DFT results

r2SCAN+rVV10//rev-vdW-DF2 run on solid Ni(C14H14) (C14H14 has SMILES C(=CCc1cc[cH-]c1)Cc1cc[cH-]c1), molecular crystal, space group P21/c, 8 formula units per primitive cell (remark: the same calculation in rev-vdW-DF2 missed its lab check on differences between like compounds) finished: magnitude of the static lattice energy (vibrations neglected) = 107.0 kJ mol⁻¹, Δ_subH at 298 K (approximated by static Δ_subE − 2RT) = 102.0 kJ mol⁻¹
r2SCAN+rVV10//rev-vdW-DF2 run on solid Ti(C15H21N3Si)(NMe2)2 (C15H21N3Si has SMILES Cc1c(C)c(C)[c-]([Si](C)(C)[N-]c2ncccn2)c1C), molecular crystal, space group P21/c, 8 formula units per primitive cell (remark: the same calculation in rev-vdW-DF2 missed its lab check on differences between like compounds) finished: magnitude of the static lattice energy (vibrations neglected) = 143.2 kJ mol⁻¹, Δ_subH at 298 K (approximated by static Δ_subE − 2RT) = 138.2 kJ mol⁻¹
PBE0-D4//rev-vdW-DF2 run on solid Fe(C7H6N)(C5H5) (C7H6N has SMILES N#CC[c-]1cccc1), molecular solid, space group: P21/c, formula units per primitive cell: 4 (remark: the same calculation in rev-vdW-DF2 missed its lab check on differences between like compounds) finished: magnitude of the static lattice energy (vibrations neglected) = 96.9 kJ mol⁻¹, molar enthalpy of sublimation at T = 298 K = 91.3 kJ mol⁻¹, D4 term of the sublimation energy excluding zero-point and thermal effects = 85.3 kJ mol⁻¹
r2SCAN-D4//rev-vdW-DF2 run on solid Ru(C7H9O2)3 (C7H9O2 has SMILES CC(=O)C1=C([O-])CCC1), molecular crystal, space group P21/c, 4 formula units per primitive cell, hypothetical packing copied from the Al analogue (remark: the same calculation in rev-vdW-DF2 missed its lab check on differences between like compounds) finished: magnitude of the static lattice energy (vibrations neglected) = 174.9 kJ mol⁻¹, Δ_subH at 298 K (approximated by static Δ_subE − 2RT) = 169.9 kJ mol⁻¹, D4 term of the sublimation energy excluding zero-point and thermal effects = 107.5 kJ mol⁻¹
PBE0-D4//rev-vdW-DF2 run on solid Yb(C2H12B2N)2(thf)2 (C2H12B2N has SMILES [BH3-][N+]([BH3-])(C)C), molecular solid, space group: P21/c, formula units per primitive cell: 4 (remark: the same calculation in rev-vdW-DF2 missed its lab check on differences between like compounds; the crystal's bond lengths may be wrong, to judge by measurements) finished: magnitude of the static lattice energy (vibrations neglected) = 127.6 kJ mol⁻¹, Δ_subH at 298 K (approximated by static Δ_subE − 2RT) = 122.7 kJ mol⁻¹, D4 term of the sublimation energy excluding zero-point and thermal effects = 123.3 kJ mol⁻¹
r2SCAN+rVV10//rev-vdW-DF2 run on solid FeTi2(OiPr)9Cl, molecular solid, space group P-1, 2 f.u. per primitive cell, ordered approximation to the disordered crystal (remark: the same calculation in rev-vdW-DF2 missed its lab check on differences between like compounds) finished: magnitude of the static lattice energy (vibrations neglected) = 178.0 kJ mol⁻¹, Δ_subH at 298 K (approximated by static Δ_subE − 2RT) = 173.0 kJ mol⁻¹
rev-vdW-DF2 run on solid Zn(C12H28NP2Te2)2 (C12H28NP2Te2 has SMILES CC(C)P(=[Te])(N=P([Te-])(C(C)C)C(C)C)C(C)C), molecular solid, space group: P21/c, formula units per primitive cell: 4 (remark: this method missed its lab check on differences between like compounds; this functional's sublimation energies depend on the pseudopotentials) finished: magnitude of the static lattice energy (vibrations neglected) = 227.2 kJ mol⁻¹, Δ_subH at 298 K (approximated by static Δ_subE − 2RT) = 222.2 kJ mol⁻¹, E_coh (relative to isolated molecules at the in-crystal geometry) = 234.5 kJ mol⁻¹, molecular relaxation energy (gas-phase minimum minus isolated molecule at its crystal geometry) = -7.3 kJ mol⁻¹
rev-vdW-DF2 run on solid Gd(bipy)(C6H9O2)3 (C6H9O2 has SMILES CCC(=O)C=C(C)[O-]), molecular crystal, space group P21/c, 4 formula units per primitive cell, hypothetical packing copied from the Er analogue (remark: this method missed its lab check on differences between like compounds; this functional's sublimation energies depend on the pseudopotentials) finished: magnitude of the static lattice energy (vibrations neglected) = 215.1 kJ mol⁻¹, Δ_subH at 298 K (approximated by static Δ_subE − 2RT) = 210.1 kJ mol⁻¹, E_coh (relative to isolated molecules at the in-crystal geometry) = 231.2 kJ mol⁻¹, molecular relaxation energy (gas-phase minimum minus isolated molecule at its crystal geometry) = -16.1 kJ mol⁻¹
rev-vdW-DF2 run on solid Ti(C12H21Si)2 (C12H21Si has SMILES Cc1c(C)c([Si](C)(C)C)[c-](C)c1C), molecular crystal, space group Cmce, 2 formula units per primitive cell (remark: this method missed its lab check on differences between like compounds; this functional's sublimation energies depend on the pseudopotentials) finished: magnitude of the static lattice energy (vibrations neglected) = 130.4 kJ mol⁻¹, Δ_subH at 298 K (approximated by static Δ_subE − 2RT) = 125.4 kJ mol⁻¹, E_coh (relative to isolated molecules at the in-crystal geometry) = 151.0 kJ mol⁻¹, molecular relaxation energy (gas-phase minimum minus isolated molecule at its crystal geometry) = -20.7 kJ mol⁻¹
rev-vdW-DF2 run on sublimation 1/2 Ti2(thd)2(OiPr)6(s) → TiC20H40O5(g), molecular crystal, sp. gr. P-1, primitive cell with 1 formula unit, packing borrowed from the Hf analogue (hypothetical), fully ordered model of a disordered crystal (remark: this method missed its lab check on differences between like compounds; this functional's sublimation energies depend on the pseudopotentials) finished: magnitude of the static lattice energy (vibrations neglected) = 166.8 kJ mol⁻¹, molar enthalpy of sublimation at T = 298 K = 162.9 kJ mol⁻¹
rev-vdW-DF2 run on sublimation 1/2 Ti2(C8H13O3)2(OiPr)6(s) → TiC17H34O6(g) (C8H13O3 has SMILES CC([O-])=CC(=O)OC(C)(C)C), molecular crystal, P-1 symmetry, primitive-cell Z = 2, hypothetical structure with the Zr analogue as template (remark: this method missed its lab check on differences between like compounds; this functional's sublimation energies depend on the pseudopotentials) finished: magnitude of the static lattice energy (vibrations neglected) = 135.9 kJ mol⁻¹, Δ_subH at 298 K (approximated by static Δ_subE − 2RT) = 130.9 kJ mol⁻¹
r2SCAN-D4//rev-vdW-DF2 run on solid Y(C11H21Si2)3 (C11H21Si2 has SMILES C[Si](C)(C)c1cc[c-]([Si](C)(C)C)c1), molecular solid, space group: P21/c, formula units per primitive cell: 4 (remark: the same calculation in rev-vdW-DF2 missed its lab check on differences between like compounds) finished: magnitude of the static lattice energy (vibrations neglected) = 153.1 kJ mol⁻¹, Δ_subH at 298 K (approximated by static Δ_subE − 2RT) = 148.1 kJ mol⁻¹, D4 term of the sublimation energy excluding zero-point and thermal effects = 121.1 kJ mol⁻¹